HSE06 ΔSCF on r2SCAN geometries run on molybdenite (molybdenum disulphide) (P63/mmc), selenium–vacancy defect pair (Se(S)–V(S)), 2H polytype, at the measured lattice, charge 0, atom: S with 3 Mo at 2.36 to 2.37 Å, 3.2 Å from the defect (remark: such values missed their lab check, which had only other elements) finished: ΔBE(S 2p) vs. defect-free bulk = -0.06 eV
r2SCAN ΔSCF on HSE06+D3(BJ) geometries run on amorphous Al2O3/monolayer MoS2 stack, S atom (bonded to 1 S at 2.02 Å and 3 Mo at 2.39 to 2.40 Å; bonded to the added S; 1.4 Å into the monolayer MoS2 from the interface) at S on O's site (charge +2; 0.6 Å into the amorphous Al2O3 from the interface) in a stack (remark: atoms' shifts narrowly missed their lab check; one small model of the interface; includes a wider rearrangement of the stack; atoms move off their sites) finished: sulfur 2p binding-energy shift relative to the mean line inside defect-free monolayer MoS2 = 2.37 eV
HSE06 ΔSCF on r2SCAN geometries run on zincblende zinc sulphide (F-43m), copper dopant on a zinc site, charge -1, atom: S with 3 Zn at 2.30 Å and 1 Cu at 2.31 Å, 2.3 Å from the defect (remark: such values missed their lab check, which had only other elements) finished: ΔBE(S 2p) vs. defect-free bulk = -0.75 eV
HSE06 ΔSCF on r2SCAN geometries run on wurtzite gallium nitride, lithium–sulfur defect pair (Li(Ga)–S(N)), charge -1, atom: S with 1 Li at 2.22 Å and 3 Ga at 2.22 to 2.23 Å, part of the defect (remark: such values missed their lab check, which had only other elements) finished: S 2p core-level binding energy shift relative to substitutional S on the N site in charge state +1 = -1.38 eV